- cubic perovskite barium stannate: r²SCAN, of the electrons alone, at long wavelengths refractive index 2.085, birefringence 0.000; vs experiment: refractive index 1.94 (single crystal, at 1000 nm, melt-grown)
- AgCa2YS4 [P2/m]: r²SCAN, of the electrons alone, at long wavelengths refractive index 2.365, birefringence 0.053
- RbCaTaO4 [R-3, #148]: r²SCAN, of the electrons alone, at long wavelengths refractive index 1.616, birefringence 0.003
- Sc2ZrO5 [P-1, #2]: r²SCAN, of the electrons alone, at long wavelengths refractive index 2.129, birefringence 0.036